Calculated properties

At the DFT-r2SCAN level, Ti4RhIr [P4/mmm] shows an electrons outside the atoms per formula unit of 0.40.
At the DFT-r2SCAN level, Ca2Mg6In3 [P-62m, hexagonal] shows an electrons outside the atoms per formula unit of 0.55.
At the DFT-r2SCAN level, Ti2Cu3 [P4/nmm] shows an electrons outside the atoms per formula unit of 0.12.
At the DFT-r2SCAN level, Y5Rh2Te [I4/mcm, tetragonal] shows an electrons outside the atoms per formula unit of 0.09.